DFT results

Q: What does DFT-r2SCAN give for the ZnGaAlGeN4(001) surface (space group I-4) (remark: may be polar)?
A: The γ_surf is 2.78 J/m².

Task: estimate the r2SCAN+rVV10 result for the NaGeN(10-11) surface (space group R3m) (remark: may be polar).
Answer: γ_surf 1.16 J/m²

Task: estimate the DFT-r2SCAN result for the (010) surface of Ta3Re (space group Immm).
Answer: γ_surf 2.91 J/m²

Q: What does DFT-r2SCAN give for the (110) surface of Ta3WOs (space group I4mm)?
A: The γ_surf is 3.03 J/m².

Q: What does r2SCAN+rVV10 give for the (01-12) surface of ZrTaAsS (space group P3m1)?
A: The γ_surf is 2.08 J/m².

Task: estimate the DFT-r2SCAN result for the (0001) surface of SrMn2GaAs3 (space group R3m).
Answer: γ_surf 0.42 J/m²

Q: What does DFT-r2SCAN give for the Re2OsC(10-12) surface (space group P-6m2)?
A: The γ_surf is 3.82 J/m².

Task: estimate the DFT-PBEsol result for the (110) surface of MgCoIn2 (space group P42/mnm) (no spin).
Answer: γ_surf 1.21 J/m²

Q: What does DFT-r2SCAN give for the (101) surface of LaIrO3 (space group Pnma) (remark: may be polar)?
A: The γ_surf is 1.62 J/m².

Q: What does DFT-r2SCAN give for the TaNb6Al(112) surface (space group Pmm2)?
A: The γ_surf is 2.41 J/m².

Q: What does r2SCAN+U give for the WO3(0001) surface (space group R3) (remark: may be polar)?
A: The γ_surf is 0.86 J/m².

Q: What does DFT-r2SCAN give for the Mg2Cu6Si3(110) surface (space group Ibam) (remark: perhaps lowered by a distortion)?
A: The γ_surf is 0.75 J/m².

Task: estimate the r2SCAN+rVV10 result for the (010) surface of C49 TiSi2 (space group Cmcm).
Answer: γ_surf 2.03 J/m²

Task: estimate the DFT-r2SCAN result for the NaPtRhO4(121) surface (space group Imma) (remark: may be polar).
Answer: γ_surf 1.46 J/m²

Q: What does r2SCAN+rVV10 give for the ZnInGeN3(301) surface (space group C222_1)?
A: The γ_surf is 2.03 J/m².

Task: estimate the DFT-r2SCAN result for the (111) surface of Bi8TiF6 (space group P4/nmm) (remark: perhaps lowered by a distortion).
Answer: γ_surf 0.12 J/m²

Task: estimate the DFT-r2SCAN result for the BeAu2SiTe4(001) surface (space group I-4) (remark: may be polar).
Answer: γ_surf 0.29 J/m²

Task: estimate the r2SCAN+rVV10 result for the (211) surface of (SF3)(BF4) (space group P-4).
Answer: γ_surf 0.10 J/m²

Task: estimate the DFT-r2SCAN result for the PtHg(101) surface (space group P4/mmm).
Answer: γ_surf 0.88 J/m²

Q: What does DFT-r2SCAN give for the calcite-type InBO3(10-14) surface (space group R-3c)?
A: The γ_surf is 0.92 J/m².

Q: What does DFT-r2SCAN give for the V4N3(100) surface (space group I4/mmm)?
A: The γ_surf is 1.42 J/m².

Q: What does r2SCAN+rVV10 give for the PbSe3(100) surface (space group P-42_1m) (remark: perhaps lowered by a distortion)?
A: The γ_surf is 0.38 J/m².

Q: What does r2SCAN+D4 give for the (BF3)(SOClF)(CF4)2(201) surface (space group P1)?
A: The γ_surf is 0.07 J/m².

Task: estimate the r2SCAN+D4 result for the (0001) surface of PtTe5 (space group P-3m1).
Answer: γ_surf 0.16 J/m²

Task: estimate the r2SCAN+rVV10 result for the (100) surface of BiInS2 (space group P21/m).
Answer: γ_surf 0.38 J/m²

Q: What does DFT-PBEsol give for the (10-10) surface of TiTa3N4 (space group P-6m2)?
A: The γ_surf is 2.65 J/m².

Task: estimate the DFT-r2SCAN result for the (001) surface of PdCdAs (space group I4/mmm).
Answer: γ_surf 0.69 J/m²

Task: estimate the DFT-r2SCAN result for the Sc3Pt2AuSnSb2(10-13) surface (space group P3m1) (remark: may be polar).
Answer: γ_surf 1.38 J/m²

Q: What does r2SCAN+rVV10 give for the K2NaAgAl4S8(01-1) surface (space group P-1) (remark: perhaps lowered by a distortion)?
A: The γ_surf is 0.46 J/m².

Q: What does DFT-r2SCAN give for the YInN2(10-14) surface (space group R-3m)?
A: The γ_surf is 1.02 J/m².

Task: estimate the r2SCAN+rVV10 result for the (22-1) surface of Cs2TlP7 (space group Cm) (remark: perhaps lowered by a distortion).
Answer: γ_surf 0.30 J/m²

Task: estimate the DFT-r2SCAN result for the Fe3Ni(102) surface (space group P4/mmm).
Answer: γ_surf 2.42 J/m²